r²SCAN gives Tl3ReO5 [P63mc] a net moment of 0.0 μB per atom.
r²SCAN gives the vanadium cobalt boride VCoB5 [P-3m1, #164] a bulk modulus of 271 GPa.
r2SCAN+rVV10 gives Sr2Pt5O12 [P-1] a volume of 14 Å³ per atom.
GGA-PBEsol predicts that TaVMn intermetallic [Imma, #74] has a density of 11.63 g/cm³ and a states at Fermi level of 0.92 per eV per atom.
r²SCAN gives SrCa2MgSn2 intermetallic [I-42d, #122] a net moment of 0.0 μB per atom.
HSE06 with spin-orbit coupling gives Zn2GeSe4 [I-42m] a computed band gap of 2.4 eV.
r2SCAN+rVV10 predicts that BaThBi2 intermetallic [Fm-3m, #225] has an energy of formation of -0.7 eV per atom.
r2SCAN+U gives FeTiSiO5 [C2/c] a net moment of 0.0 μB per atom.
r2SCAN+rVV10 predicts that the rubidium sodium yttrium fluoride Rb2NaYF6 [I4/m, #87] has a density of 3.92 g/cm³ and a cohesive energy of 4.87 eV/atom.
r²SCAN predicts that the cesium manganese iron hydride Cs2MnFeH6 [I4/mmm, #139] has a volume of 15 Å³ per atom.
r2SCAN+rVV10 gives SrCa intermetallic [P-3m1, #164] a largest atomic moment of 0.11 μB, a magnetisation of 0.03 T, a size of the spin polarisation at Fermi level of 9 % and a lead of parallel spins over the best other order of 67 meV per magnetic atom.
GGA-PBE predicts that Sc4Ni3Al5 intermetallic [Pm, #6] has a density of 4.03 g/cm³, an energy above competing phases of 52 meV/atom, a cohesive energy of 4.55 eV/atom and a states at Fermi level of 0.66 per eV per atom.